Computed values

F-bearing amorphous SiO2, rearranged, one impact of a neutral 5 eV O atom, at the instant of maximum force on the projectile, normal incidence onto a 0 K slab, aimed 0.1 Å from the highest Si, flight line 0.89 Å from F (0.8 Å above the top) and 0.10 Å from Si (0.4 Å below the top) / r²SCAN molecular dynamics (remark: the total energy wasn't well conserved; one trajectory, not a mean; a learned potential made the glass) / kinetic energy of the projectile 2.53 eV
Si(100)-2×1 fully covered by Cl-Si-Si-Cl dimers, one impact of a neutral 75 eV Ar atom, normal incidence, aimed 0.1 Å from the highest Si atom, on a line passing 0.75 Å from an Cl 1.9 Å above the top and 0.10 Å from an Si at the top, slab at 0 K, depths below the host's highest atom, negative above it / r²SCAN molecular dynamics (remark: one trajectory, not a mean) / kinetic energy of the projectile (at 19.6 fs) 31.64 eV / kinetic energy of the projectile (at 24.5 fs) 30.91 eV / kinetic energy of the projectile (at 63.1 fs) 2.59 eV / kinetic energy of the projectile (at 176 fs) 1.51 eV / kinetic energy of the projectile (at 296 fs) 1.34 eV / kinetic energy of the projectile (at 392 fs) 1.42 eV
hydroxylated (-111) surface of monoclinic HfO2, with 2.3 terminal and 2.3 bridging OH per nm², after 3.1 OH per nm² have been exchanged for Cl, one impact of a neutral 50 eV Ar atom, incidence along the normal, b = 1.87 Å to O at the top and b = 0.10 Å to Hf at depth 1.0 Å below the top, aimed 0.1 Å from the highest Hf atom, slab at 0 K, depths referenced to the host's highest atom, positive below, negative above / r²SCAN molecular dynamics (remark: the pseudopotentials make the closest collision's repulsion too high; the total energy wasn't well conserved; one trajectory, not a mean) / kinetic energy of the projectile (at 0.8 fs) 50.02 eV / kinetic energy of the projectile (at 5 fs) 49.99 eV / kinetic energy of the projectile (at 9.2 fs) 49.73 eV / kinetic energy of the projectile (at 13.4 fs) 48.82 eV / kinetic energy of the projectile (at 17.7 fs) 44.87 eV / kinetic energy of the projectile (at 23.6 fs) 6.09 eV
bare Ge(100), with buckled dimers (p(2×2)), one impact of a neutral 15 eV Ar atom, incident along the normal, aimed at a point 0.1 Å from the highest Ge atom, on a line that passes 0.10 Å from Ge at the top and 1.87 Å from Ge 1.6 Å below the top, slab at 0 K, depths below the host's highest atom, negative above it / r²SCAN molecular dynamics (remark: one trajectory, not a mean) / kinetic energy of the projectile (at 1.3 fs) 15.00 eV / kinetic energy of the projectile (at 8.9 fs) 14.88 eV / kinetic energy of the projectile (at 16.7 fs) 14.12 eV / kinetic energy of the projectile (at 24.8 fs) 10.81 eV / kinetic energy of the projectile (at 33 fs) 2.61 eV / kinetic energy of the projectile (at 46.9 fs) 0.58 eV
clean Cu(111), one impact of a neutral 50 eV Ar atom, 75° off normal, 0 K slab, initial line of flight 1.68 and 0.98 Å from two Cu atoms of the top layer, depth z positive into the slab from the outermost host atom / r²SCAN molecular dynamics (remark: one trajectory, not a mean) / kinetic energy of the projectile (at 0.8 fs) 50.03 eV / kinetic energy of the projectile (at 5 fs) 50.05 eV / kinetic energy of the projectile (at 9.2 fs) 50.02 eV / kinetic energy of the projectile (at 13.4 fs) 49.98 eV / kinetic energy of the projectile (at 17.6 fs) 49.93 eV / kinetic energy of the projectile (at 21.8 fs) 49.87 eV
β-Si3N4(0001) with 6.0 NH2 and 6.0 NH per nm², after adding 2.7 HCl per nm², one impact of a neutral 25 eV Ar atom, incident along the normal, aimed at a point 0.1 Å from the highest Si atom, on a line that passes 1.66 Å from H 4.3 Å above the top and 1.73 Å from N 3.3 Å above the top, slab at 0 K, depths below the host's highest atom, negative above it / r²SCAN molecular dynamics (remark: the total energy wasn't well conserved; one trajectory, not a mean) / kinetic energy of the projectile (at 37.7 fs) 20.12 eV / kinetic energy of the projectile (at 44.3 fs) 18.91 eV / kinetic energy of the projectile (at 54.4 fs) 11.08 eV / kinetic energy of the projectile (at 71.3 fs) 5.74 eV / kinetic energy of the projectile (at 137.3 fs) 0.89 eV / kinetic energy of the projectile (at 242 fs) 0.79 eV
Mo(110) covered by a half-monolayer O adlayer in threefold hollows, (2×1) periodicity, one impact of a neutral 50 eV Ar atom, incident at 55° from the normal, on a line that passes 1.28 Å from O 1.1 Å above the top and 1.56 Å from Mo at the top, slab at 0 K, depths below the host's highest atom, negative above it / r²SCAN molecular dynamics (remark: one trajectory, not a mean) / kinetic energy of the projectile (at 26.8 fs) 39.55 eV / kinetic energy of the projectile (at 31.5 fs) 39.34 eV / kinetic energy of the projectile (at 50.7 fs) 30.50 eV / kinetic energy of the projectile (at 61.7 fs) 22.01 eV / kinetic energy of the projectile (at 80.2 fs) 24.41 eV / kinetic energy of the projectile (at 104 fs) 24.74 eV